First-principles data

r2SCAN meta-GGA gives W3MoC4 (Imm2) an E_form of -0.23 eV per atom.
BEEF-vdW gives the (10-10) surface of MgCuAs (P63mc) (10.6 Å film) (remark: doubtful: it includes the strain energy of another functional's geometry) a surface formation energy of 0.94 J m⁻².